Cu2NiTi3S8 (R-3m) (+1.6% biaxial (0001) strain at constant perpendicular cell length) was studied in DFT-PBE, where its average DOS within approximately ±0.4 eV of the Fermi level equals 0.411 states/eV per atom, its spin polarization around the Fermi energy equals 12.70 %, its largest atomic spin magnetic moment equals 0.871 Bohr magnetons, its strain energy per atom equals 5.070 meV atom⁻¹ and its average in-plane normal stress (+ tensile, − compressive) equals 2.979 GPa.
Co4B3 (C2/c) (at 10 GPa) was studied in DFT-PBEsol (remark: doubtful: the average over energy may be far from the value at the Fermi level itself, and can even change the other way), where its average DOS within approximately ±0.4 eV of the Fermi level equals 0.897 states/eV per atom.
ordered W0.5Mo0.5N (C2/c) was studied in DFT-PBEsol (remark: doubtful: the cells may differ in a second way, such as a distortion that only some of them made, so their differences needn't come from the stated change), where its average DOS within approximately ±0.4 eV of the Fermi level equals 0.452 states/eV per atom.
MoP (P6_3/mmc) (NiAs-type starting geometry) was studied in PW91, where its average DOS within approximately ±0.4 eV of the Fermi level equals 0.411 states/eV per atom.
pyrite-type NiAs2 was studied in DFT (r2SCAN), where its average DOS within approximately ±0.4 eV of the Fermi level equals 0.217 states/eV per atom.
MgAl (P4/mmm) was studied in AM05, where its average DOS within approximately ±0.4 eV of the Fermi level equals 0.396 states/eV per atom.
Within DFT (r2SCAN), Hf3Zr5N8 (P-6m2) is found to have an average DOS within approximately ±0.4 eV of the Fermi level of 0.243 states/eV per atom.
ordered Sn0.5Ge0.5Si2P4 (Pm) was studied in r2SCAN+D3(BJ), where its average DOS within approximately ±0.4 eV of the Fermi level equals 0.153 states/eV per atom.
Cr2Nb2C3Si (P3m1) was studied in DFT-PBEsol (remark: doubtful), where its average DOS within approximately ±0.4 eV of the Fermi level equals 0.687 states/eV per atom, its spin polarization around the Fermi energy equals 16.37 % and its largest atomic spin magnetic moment equals 1.364 Bohr magnetons.
Nb (I4/mmm) was studied in r2SCAN+rVV10, where its average DOS within approximately ±0.4 eV of the Fermi level equals 1.046 states/eV per atom.
RhIr3O8 (Cmmm) (+1.12% shear strain between [001] and [010]) was studied in DFT-PBE, where its average DOS within approximately ±0.4 eV of the Fermi level equals 0.492 states/eV per atom, its strain energy per atom equals 0.446 meV atom⁻¹ and its shear component of the stress tensor equals 1.177 GPa.
Within DFT-PBEsol, MoFeP (Pnma) (+1% [001] uniaxial strain) is found to have an average DOS within approximately ±0.4 eV of the Fermi level of 0.816 states/eV per atom, a strain energy per atom of 1.437 meV atom⁻¹ and a stress along the uniaxial loading direction (positive for tension) of 4.034 GPa.